DFT results

HfC (Fm-3m), V_Hf–Cl complex, Cl environment: 5 Hf + 5 C, off-lattice host C
functional: r2SCAN
vibrational energy ħω of Cl in the fixed host (lowest of three modes): 25 meV
vibrational energy ħω of Cl in the fixed host (middle of three modes): 43 meV
vibrational energy ħω of Cl in the fixed host (highest of three modes): 45 meV